hexagonal GaN, complex formed by gallium-site lithium and gallium-site manganese (Li_{Ga}–Mn_{Ga}), charge +1, spin 1/2, about Cs symmetry / r2SCAN on HSE06 geometries (remark: the ground state is unsure; may not be the lowest state of this charge; may be spin-contaminated) / net spin on all the Ga atoms 0.13 electrons / net spin on all the Li atoms -0.01 electrons / net spin on all the Mn atoms 1.94 electrons / net spin on all the N atoms -1.05 electrons
hydroxylated m-HfO2(001) at a bridging OH coverage of 7.6 nm⁻², surface Hf atom (bonded to 6 O, and to F of the adsorbate; 1.1 Å below the adsorbate-free surface's top heavy atom) beside reacted MoF6 (split into F5MoO (with O from the slab, on Hf) and F (on Hf)), coverage 0.95 per nm² / r2SCAN ΔSCF on r2SCAN+rVV10 geometries (remark: its lab check passed, but had no case like this; its calibration, in a metal, may not carry over; other products may be lower; less sure for a transition metal in a compound) / core-level Hf 4f7/2 binding energy (from the vacuum level of the adsorbate-free surface, calibrated to one measured line) 21.40 eV
a-Ga2O3, O atom (bonded to 3 Ga at 1.88 to 1.93 Å), defect-free, quenched sample 5 / r2SCAN meta-GGA (remark: such values missed their lab check; a learned potential made the glass) / quadrupole coupling C_Q of ¹⁷O 5.01 MHz / field-gradient asymmetry η 0.33
polar o-HfO2 co-doped with cation-site Gd (12.5%) and anion-site F (6.25%), stress-free, one quasi-random Hf28Gd4O60F4 cell, uniform polarization reversal with oxygen crossing the cation planes, through Pbcm / r2SCAN meta-GGA (remark: not checked against measurements) / switching barrier 160.2 meV per formula unit / energy of the reversed state relative to the start, with the dopants left in place 12.4 meV per formula unit / spontaneous polarization (half the charge switched along c) 64.3 μC/cm²
amorphous indium gallium zinc oxide with an atomic ratio of In:Ga:Zn = 3:1:1, In atom (bonded to 5 O; 3.69 Å from the defect) at an O vacancy with one H 4.0 Å away (charge -1; as H on metal; the missing O was bonded to 2 In and 2 Zn; the metals nearest to the vacant site are Ga at 1.6 Å, In at 1.6 Å, Zn at 2.1 Å, Ga at 3.2 Å and Zn at 3.4 Å) / HSE06 on r2SCAN geometries (remark: such values missed their lab check, which had only other elements; a learned potential made the glass; it may ionize in a larger cell; metals trap two of the electrons, and in HSE06 such forms are almost never as stable as charge +1) / quadrupole coupling C_Q of ¹¹⁵In -244 MHz
amorphous indium gallium zinc oxide with an atomic ratio of In:Ga:Zn = 3:2:1, O atom (bonded to 2 In and 1 Zn at 1.96 to 2.12 Å), defect-free, quenched sample 3 / HSE06 on r2SCAN geometries (remark: such values missed their lab check; a learned potential made the glass) / quadrupole coupling C_Q of ¹⁷O 5.44 MHz
formation of [Pt(C2H4NO2)2] and 2 H2O from [Pt(C2H4NO2)(H2O)2]⁺ and C2H4NO2⁻ in aqueous solution, ligand, in any protonation state: glycinate / ωB97M-V/SMD//B3LYP-D4 with 12 explicit outer waters plus a DLPNO-CCSD(T) correction found without them (remark: the same calculation in ωB97M-V/SMD missed its lab check; the method's mean absolute error on like measurements is 2.3 log units) / log10 of the binding constant at 25 °C 15.9
reaction Zr(N(CH3)2)* → Zr* + N(CH3)2* on Al-terminated D023-ZrAl3(110) / RPBE//rev-vdW-DF2 (remark: the barrier may be too low, as DFT didn't follow the whole path; an earlier saddle may be higher) / activation barrier from the adsorbed reactant 1.26 eV
Pt2Al3 (P-3m1), free-standing (01-12) nanofilm (thickness 0.63 nm), 9 atomic layers, 300 K, current along [01-1-1] / RPBE on rescaled r2SCAN geometries (remark: not checked against measurements) / ballistic conductance per width (Fermi level shifted by -0.2 eV) 4.09 G₀/nm / ballistic conductance per width (Fermi level shifted by -0.1 eV) 3.78 G₀/nm / ballistic conductance per width (Fermi level shifted by +0.1 eV) 2.76 G₀/nm / ballistic conductance per width (Fermi level shifted by +0.2 eV) 2.40 G₀/nm
4H-SiC (P63mc), Ru on Si's site, on the hexagonal site of Si, net spin 1 μB at charge +1 and 0 μB at charge 0 / DD-r2SCAN / transition level above valence band (+1/0) 0.88 eV / transition level below conduction band (+1/0) 2.62 eV
reconstructed a-SiO2 surface with F, one impact of a neutral 25 eV Xe atom, incident along the normal, on a line that passes 0.56 Å from F 1.4 Å below the top and 0.92 Å from Si 2.3 Å below the top, slab at 0 K, depths below the host's highest atom, negative above it / r2SCAN molecular dynamics (remark: the total energy wasn't well conserved; one trajectory, not a mean; a learned potential made the glass) / gain in potential energy (at 85 fs) 12.06 eV / gain in potential energy (at 191.8 fs) 14.25 eV / gain in potential energy (at 317.8 fs) 10.07 eV / gain in potential energy (at 473.8 fs) 6.88 eV / gain in potential energy (at 590.8 fs) 5.77 eV / gain in potential energy (at 632.8 fs) 5.25 eV
gaseous In(allyl)2, name: bis(allyl)indium / binary-encounter-Bethe (BEB) theory on G0W0 levels//ωB97X-D3(BJ) (remark: not checked against measurements) / electron-impact ionization rate coefficient (Maxwellian electrons, kT = 2 eV) 1.4e-15 m³/s / electron-impact ionization rate coefficient (Maxwellian electrons, kT = 3 eV) 7.8e-15 m³/s / electron-impact ionization rate coefficient (Maxwellian electrons, kT = 5 eV) 3.9e-14 m³/s / electron-impact ionization rate coefficient (Maxwellian electrons, kT = 10 eV) 1.7e-13 m³/s
bare Ir(100) following sulfur adsorption, 10.2 × 10¹⁴ cm⁻² S added, reaction 1/2 S2(g) → S(surface), 1.18 nm² cell / RPBE//r2SCAN+rVV10 (remark: r2SCAN+rVV10 missed its lab check) / mean reaction energy (from zero up to this coverage) -1.85 eV / mean reaction energy (from 6.8 per nm² up to this coverage) 0.02 eV
individual Cr atom on an uncovered InP(110) substrate / r2SCAN+rVV10 (remark: the adatom is metastable, as it's lower once it enters or rearranges the surface; it lies within the top layers, so is no ordinary adatom) / distance to the nearest P atom (at its lowest site) 2.47 Å / height above the clean surface's outermost atom (at its lowest site) -0.13 Å / Bader charge (at its lowest site) 0.78 e / magnitude of its Hirshfeld spin moment (at its lowest site) 3.90 μB
C (Fd-3m), complex formed by a substitutional magnesium atom and a single vacancy (Mg_{C}–Va_{C}), charge -3, spin 1/2, about Ci symmetry, nucleus: C with 4 C at 1.53 to 1.55 Å, 2.42 Å from the atom with the most spin, mean of 2 alike / PBEsol on HSE06 geometries (remark: not a gapped ground state in this method) / isotropic ¹³C hyperfine coupling a 7.62 MHz / axial ¹³C hyperfine coupling b (A∥ = a + 2b) 1.46 MHz / net spin on the atom (in its Voronoi cell) 0.011 electrons
amorphous In-Zn oxide (In:Zn = 2:1), O atom (bonded to 3 In and 1 Zn; 3.12 Å from the defect) at an O vacancy holding one H (charge -1; as H on metal; the missing O was bonded to 3 In; nearest metals In at 1.7 Å, In at 2.3 Å, In at 2.5 Å, In at 3.0 Å and In at 3.0 Å) / HSE06 on r2SCAN geometries (remark: such values missed their lab check; a learned potential made the glass; the structure isn't a minimum in HSE06; it may ionize in a larger cell; metals trap two of the electrons, and in HSE06 such forms are almost never as stable as charge +1) / quadrupole coupling C_Q of ¹⁷O -2.83 MHz